DFT results

DFT-r2SCAN run on chalcopyrite silver aluminum sulfide finished: formation energy per atom = -0.91 eV per atom
DFT-r2SCAN run on C15 LaMg2 finished: formation energy per atom = -0.15 eV per atom
r2SCANh run on monocalcium aluminate (P21/c, monoclinic) finished: formation energy per atom = -3.34 eV per atom; vs experiment: formation enthalpy = -2326.3 kJ/mol (298.15 K)
DFT-r2SCAN run on Sc3GeAs2 (Immm, orthorhombic) finished: formation energy per atom = -1.26 eV per atom
r2SCAN0 run on Ba4PtO6 (R-3c, rhombohedral) finished: formation energy per atom = -2.37 eV per atom
r2SCAN+rVV10 run on PrCrSe3 (Pnma, orthorhombic) finished: formation energy per atom = -1.55 eV per atom
DFT-r2SCAN run on Mn2Fe3Ge (I41/amd, tetragonal) finished: formation energy per atom = -0.01 eV per atom
DFT-HSE06 run on Cu2ZnSiTe2Se2 (C2, monoclinic) finished: formation energy per atom = -0.41 eV per atom
DFT-HSE06 run on Na2ZnV2O7 (P-421m) finished: formation energy per atom = -2.24 eV per atom
DFT-r2SCAN run on Zr2Cd (I4/mmm) finished: formation energy per atom = -0.13 eV per atom
r2SCAN+U run on BiMnVO5 (P-1, triclinic) finished: formation energy per atom = -2.08 eV per atom
DFT-r2SCAN run on BaSrLuBiO6 (Pc, monoclinic) finished: formation energy per atom = -2.66 eV per atom
DFT-PBEsol run on ScIr3B2 (P6/mmm, hexagonal) finished: formation energy per atom = -0.62 eV per atom
r2SCAN+rVV10 run on Sr2PdHg (Fm-3m, cubic) finished: formation energy per atom = -0.51 eV per atom
DFT-r2SCAN run on TiAsTe (Immm, orthorhombic) finished: formation energy per atom = -0.76 eV per atom
DFT-HSE06 run on Ba2O (R-3m, rhombohedral), spin-unpolarized finished: formation energy per atom = -1.51 eV per atom
DFT-HSE06 run on Sr3CdO4 (Pm-3m, cubic) finished: formation energy per atom = -2.30 eV per atom
r2SCANh run on alpha-beryllium sulfate finished: formation energy per atom = -2.00 eV per atom; vs experiment: formation enthalpy = -288.05 kcal/mol (α, 298 K)
DFT-r2SCAN run on Ni3S2 (R32) finished: formation energy per atom = -0.43 eV per atom; vs experiment: formation enthalpy = -202.9 kJ/mol (298 K)
r2SCAN+rVV10 run on defect chalcopyrite cadmium gallium selenide (I-4, tetragonal) finished: formation energy per atom = -0.73 eV per atom
DFT-r2SCAN run on Rb6KO (C2/c) finished: formation energy per atom = -0.41 eV per atom
r2SCAN+rVV10 run on Ni2RhS4 (Imma, orthorhombic) finished: formation energy per atom = -0.56 eV per atom
DFT-r2SCAN run on TmTa3C4 (Cmmm) finished: formation energy per atom = -0.72 eV per atom
DFT-r2SCAN run on Ta2Be (I4/mcm, tetragonal) finished: formation energy per atom = -0.19 eV per atom